First-principles data

* tetragonal SrTiO₃ (I4/mcm), vacancy on the titanium sublattice, charge -4, atom: Ti with 6 O at 1.78 to 2.05 Å, 3.9 Å from the defect: PBEsol ΔSCF on r²SCAN geometries (remark: such values missed their lab check, which had only other elements) Ti 2p core-level binding energy shift from the defect-free crystal -0.40 eV
* SiBr(CH₃)₃* → Si(CH₃)₃* + Br* on W(110): optB88-vdW//rev-vdW-DF2 (remark: the same calculation in rev-vdW-DF2 missed its lab check) barrier height from the adsorbed reactant to the transition state 0.38 eV, saddle-point energy with respect to the gaseous reactant -0.47 eV
* orthorhombic HfO₂ (Pca2₁), vacancy on the oxygen sublattice, on the O site with 4 Hf neighbours at a mean 2.18 Å, net spin 1 μB at charge +1 and 0 μB at charge 0, in a metastable form at charge +1: r2SCAN (remark: this method missed its lab check) (+/0) CTL above the VBM 3.10 eV, (+/0) CTL below the CBM 1.84 eV
* non-crystalline SiO₂ with 4.1 surface OH groups per square nanometer, reaction [C4H9O3P]H* + Hf(NMe2)4 → [C4H9O3P]Hf(NMe2)3* + HNMe2 (Hf(NMe2)4 = tetrakis(dimethylamido)hafnium) at a full inhibitor layer of butylphosphonic acid (bound by BuPO3H2 + OH* → PC4H10O3* + H2O; 3.4 per nm²), less one molecule per cell,, 1.45 nm² cell, gas at 10 Pa: transition-state theory on ωB97M-V//r²SCAN+rVV10 (remark: not checked against measurements; an upper limit; one patch of a glass that a learned potential made; the slab has a lower form; with estimated vibrations) log10 of the reaction probability at 250 °C 0.0
* low-density amorphous InGaZnO₄ (4.75 g/cm³), H atom (neighbours In at 1.90 Å (which has 5 O), In at 1.92 Å (5 O); nearest O at 2.67 and 2.75 Å) at interstitial H (charge -1; as H on metal; nearest metals In at 1.9 Å, In at 1.9 Å, Ga at 3.2 Å, Ga at 3.2 Å and Zn at 3.3 Å): r2SCAN (remark: such values missed their lab check, which had only other elements; a learned potential made the glass; usually not the lowest form at this charge; includes a lasting rearrangement of the glass) ²H C_Q 0.058 MHz, asymmetry parameter η of the electric field gradient tensor 0.21
* prereaction complex for gas-phase formation of Ta(NH₂NH)I₄ and HI from TaI₅ and N₂H₄ by protonolysis, singlet: PW6B95-D3(BJ)//ωB97X-D3(BJ) (remark: not checked against measurements) ΔH(298 K) relative to separated reactants -112.9 kJ/mol
* RbTaO₃ perovskite, stress-free, space group Amm2, pseudocubic axes a ≤ b ≤ c: PBEsol (remark: the same calculation in r2SCAN+rVV10 missed its lab check; functionals disagree on whether it's polar; the cell is polar, so this may be a frozen ferroelectric's response; its symmetry isn't settled; one mode may be slightly unstable; the soft mode is very sensitive to the pseudopotentials) ω_soft (E ∥ a) 12 cm⁻¹, polar soft-mode frequency ωSM along b 120 cm⁻¹, ω_soft (E ∥ c) 120 cm⁻¹, fractional soft-mode contribution to ε_ion along a 1, relative weight of the soft mode in the phonon part of the permittivity (E ∥ b) 0.44, soft-mode fraction of the ionic dielectric tensor component ε_ion,cc 0.31
* interstitial hydrogen near the interface between amorphous Hf₀.₅Zr₀.₅O₂ and the underlying amorphous SiO₂, 4.5 Å into the amorphous Hf0.5Zr0.5O2 from interface 1, bonded to 1 O at charge +2, bonded to 1 Hf + 1 Zr at charge -2: TASK (remark: one site in one model; a metastable level in HSE06; the glass itself may hold the carrier; the H stays a proton, with its electrons on the stack's own atoms; the same calculation in HSE06 missed its lab check) E(+1/0) − EV, with EV of amorphous Hf₀.₅Zr₀.₅O₂ 4.87 eV
* an extra In atom in amorphous Si3N4, Fermi level at mid-gap: r²SCAN+rVV10 on r²SCAN geometries (remark: not checked against measurements; a learned potential made the glass; the guest binds to a flaw of the glass in some cells) charge state with the lowest formation energy 1 e
* amorphous oxide of Ga and Zn in the atomic ratio 5:1, O atom (bonded to 2 Ga and 1 Zn; 2.57 Å from the defect) at an O vacancy holding one H (charge +1; as H on metal; the missing O was bonded to 3 Ga; nearest metals Ga at 1.7 Å, Ga at 1.8 Å, Ga at 2.2 Å, Ga at 3.5 Å and Ga at 3.5 Å): HSE06 on r²SCAN geometries (remark: such values missed their lab check; a learned potential made the glass) ¹⁷O C_Q 4.24 MHz
* amorphous mixed oxide of indium, gallium and zinc in the atomic proportions 2:1:1, O atom (bonded to 2 In and 1 Zn at 1.91 to 2.09 Å), defect-free, quenched sample 7: HSE06 on r²SCAN geometries (remark: such values missed their lab check; a learned potential made the glass) ¹⁷O C_Q 4.65 MHz
* dicobalt hexacarbonyl tert-butylacetylene adsorbed on amorphous Al2O3 with 7.2 OH per nm², coverage 0.45 per nm², intact: rev-vdW-DF2//r²SCAN+rVV10 (remark: not checked against measurements; one small patch, and a learned potential made the glass; the surface is metastable, as it has a lower form) adsorption energy (negative if bound) -0.91 eV
* W substitution for Si at the (113) TB of C54 TiSi₂, substituting on the most open Si site, one solute atom per 0.72 nm², with a the shortest axis and c the longest: r2SCAN (remark: not checked against measurements) bulk-to-segregation-site energy difference for the solute, substitutional in bulk TiSi₂ as reference (negative = exothermic segregation) -1.81 eV
* bare Cu(111), reaction Ru(EtCp)(dmpd) → C14H19Ru* + H* (by C-H scission; Ru(EtCp)(dmpd) = (2,4-dimethylpentadienyl)(ethylcyclopentadienyl)ruthenium), 0.88 nm² cell, gas at 10 Pa: transition-state theory on optB88-vdW//r²SCAN+rVV10 (remark: r2SCAN+rVV10 missed its lab check on sticking probabilities; crowded by its periodic images) activation energy for reaction out of the adsorbed state from the Arrhenius equation at 250 °C 1.18 eV, common logarithm of the forward reaction rate coefficient (per second, from the adsorbed state) at 250 °C 1.1, log10 of the backward rate constant (s⁻¹) at 250 °C 5.9, log10 of the reaction probability at 250 °C -5.6
* gaseous AlF3(thf)⁻, doublet, rearranged, anion of: trifluoro(tetrahydrofuran)aluminium: ωB97X-D3(BJ) zero-point energy 3.286 eV
* breakup of the free negative ion Ga(SH)⁻ into SH and a singly charged gallium anion: ωB97M-V//ωB97X-D3(BJ) (remark: not checked against measurements; an atom's spin-orbit lowering may be too small) ΔE_diss(0 K) 3.59 eV
* clean ruthenium (0001) surface, reaction Hf(OiPr)4 → Hf(OiPr)3* + OiPr* (Hf(OiPr)4 = tetraisopropoxohafnium) at a full inhibitor layer of butanethiol (bound by BuSH → C4H9S* + ½ H2; 5.7 per nm²), 1.57 nm² cell, gas at 10 Pa: transition-state theory on rev-vdW-DF2//r²SCAN+rVV10 (remark: not checked against measurements; a surface atom is drawn up, over an unknown barrier; from a constrained structure, not a true saddle; its electronic state is in doubt; the final products' energy is unknown; with estimated vibrations) lg(r_net / s⁻¹) per site, competing pathways excluded, T = 150 °C -97.3, lg(r_net / s⁻¹) per site, competing pathways excluded, T = 250 °C -79.8, lg(r_net / s⁻¹) per site, competing pathways excluded, T = 350 °C -67.8
* the reaction Rh(CH2CHCHCH2)(Cp)* + H* → Rh(CH2CHCHCH2)* + CpH* on Rh(111): harmonic transition-state theory on rev-vdW-DF2 (remark: this method missed its lab check on barriers; the saddle is only one stage's, and another may be higher; a lower path, on which other bonds change too, may exist; DFT didn't follow the whole path) log10 of the site-normalized forward rate constant in s⁻¹ at unit coverages, 200 °C -3.3, log10 of the site-normalized forward rate constant in s⁻¹ at unit coverages, 300 °C -0.5, log10 of the site-normalized forward rate constant in s⁻¹ at unit coverages, 400 °C 1.4, log10 of the reverse reaction rate per site in s⁻¹ at unit coverages and 300 °C 1.0
* dissociative electron attachment to gas-phase TeO₃ yielding O⁻ and TeO₂: B2GP-PLYP-D3(BJ)//ωB97X-D3(BJ) (remark: not checked against measurements) 0 K thermochemical threshold energy 0.35 eV
* adlayer of tmeda on Al/Co-terminated CoAl(110), 1.6 nm² cell, tmeda: tetramethylethylenediamine: RPBE//rev-vdW-DF2 (remark: not checked against measurements; at best metastable in rev-vdW-DF2) average E_ads at 2.5 adsorbates/nm², negative for exothermic adsorption 0.73 eV
* Pca21-phase ZrO₂ with germanium on 6.25% of its cation sites and charge-uncompensated vacancies on 3.12% of its O sites, stress-free, one quasi-random Zr30Ge2O62 cell, single domain, axis 1 the long one and 3 along the polarization as counted from fluorite: PBEsol (remark: not checked against measurements) d31 -4.1 pm/V, d32 -4.8 pm/V, d15 -9.0 pm/V, d24 9.2 pm/V
* tetragonal Mo₅Si₃ (I4/mcm), (101)-oriented surface, outer planes as cut: Mo/Mo/Si/Mo at depths of 0.0/0.7/1.1/1.3 Å, axes: 9.7 × 9.7 × 4.9 Å: rev-vdW-DF2 (remark: not checked against measurements) workfunction 4.5 eV
* thermal ALD of Mo on Mo(321) from MoH2Cp2, then O3, then H2, doses: 10 Pa for 2 s then 100 Pa for 10 s then 100 Pa for 10 s, with 5 s purges: a mean-field microkinetic model on optB88-vdW//rev-vdW-DF2 (worse than guessing on published processes) (remark: this model missed its lab check; every site acts as a step edge in the model; the precursor already loosens a ligand as it lands; the model has no sink for the precursor's carbon, so any that stays limits growth; saturation is unsure, as dense layers rebuild the surface) ALD window lower temperature limit, 50–400 °C scan 300 °C
* Ag_n cluster (n = 6) on a clean wurtzite ZnO(10-10) slab, lowest form found, unreacted with the surface: PBEsol (remark: the same calculation in r2SCAN+rVV10 missed its lab check) cluster binding energy per atom vs. separated adatoms on the surface (positive = bound) 0.99 eV, detachment energy of one atom to an isolated adatom 1.00 eV, formation energy per atom with respect to bulk metal 0.91 eV, energy released per atom on forming the adsorbed cluster from free gas-phase atoms (positive if exothermic) 2.18 eV, E_4 + E_2 − EN (adsorbed clusters, N the total number of atoms) 0.60 eV, E_3 + E_3 − EN (adsorbed clusters, N the total number of atoms) 1.07 eV
* gas-phase dissociative electron attachment e⁻ + c-C2H4O → C2H3O⁻ (SMILES [CH]1CO1) + H, parent molecule: ethylene oxide: r²SCAN-D4//ωB97X-D3(BJ) (remark: not checked against measurements) 0 K thermochemical threshold energy 3.91 eV
* bare Ir(111), Si atom (in C3H9Si; bonded to 3 C, and to Ir of the surface) of reacted SiMe3Cl (split into C3H9Si (on Ir) and Cl (on Ir)), coverage 0.98 per nm²: PBEsol ΔSCF on r²SCAN+rVV10 geometries (remark: its lab check passed, but had no case like this; other products may be lower) Si 2p3/2 core-level binding energy (CLBE, Fermi-level reference, aligned to one measured peak) 98.92 eV
* added hydrogen atom in amorphous TiSi, in one cell, at the highest saddle of the easiest endless path, with nearby atoms Si 1.72, Ti 1.78, Ti 1.80 Å away: r2SCAN (remark: a learned potential made the glass) imaginary vibrational frequency of H in the fixed host (lowest of three modes) 701 cm⁻¹, ν2 of H (fixed host, ν1 ≤ ν2 ≤ ν3) 1139 cm⁻¹, vibration frequency of the stiffest of the three hydrogen modes in a static host 1719 cm⁻¹
* freestanding Hf₀.₅Zr₀.₅O₂ membrane with (001) faces and 2 cation layers, derived from the monoclinic P21/c polymorph, Hf and Zr in alternate planes, with 2 × (O replaced by 2 F) on each face per 27 Å² cell: one-shot HSE06 on r²SCAN+rVV10 orbitals and geometries (remark: not checked against measurements) surface energy (mean of both faces, relative to the crystal and free HF and H2O at 0 K) -1.0 J/m^2, E − E_ref (ref.: bulk monoclinic P21/c with isolated HF and H₂O at 0 K) -813.4 meV per cation, E_rel of the parent crystal (reference: bulk monoclinic P21/c) 0.1 meV per cation, formation energy of the F-substituted slab from the clean slab and HF with loss of H₂O, per O replaced by 2 F (negative if favourable) -2.284 eV, change in ionization potential relative to the bare film (from the bulk VBM, averaged over both surfaces) 2.41 eV
* O vacancy with 2 added H atoms near the amorphous SiO₂/amorphous InGaZnO₄ interface, 5.6 Å into the amorphous SiO2 from interface 1: HISS (remark: one site in one model; the passivant doesn't stay bonded at the defect; includes a wider rearrangement of the stack; an unsure charge correction; the same calculation in HSE06 missed its lab check) E(+4/+2) − EV, with EV of amorphous InGaZnO₄ 3.29 eV
* a Ge dangling bond (backed by three Ge) near the interface of Al2O3 on Ge(001), 0.3 Å into the Ge from interface 1, the upper (001) face of Ge against Al2O3: HSE06 (remark: one site in one model) net spin moment of the cell at charge +1 0.00 μ_B, minimum bond length at the Ge atom (Ge–O bond), charge state +1 1.844 Å, atomic charge of Ge in the intrinsic atomic orbital basis, charge state +1 0.55 e
* gas-phase dissociation HfCp(NH2)2⁺ → Hf(NH2)2 + Cp⁺: ωB97M-V//ωB97X-D3(BJ) (remark: not checked against measurements; the spin-orbit correction may lower a closed shell slightly too much) ΔE_diss(0 K) 7.08 eV
* otherwise H-saturated Ge(110) surface, band of the Ge-H stretch of GeH bonded to three Ge (one mode per cell) at the reacting site after the step GeH3* → GeH* + H2(g) (at two bonded surface atoms (Ge-GeH3 and Ge-H)), 1.4 nm² cell: PBEsol (remark: the product may have lower forms) vibrational frequency in the harmonic approximation 2002 cm⁻¹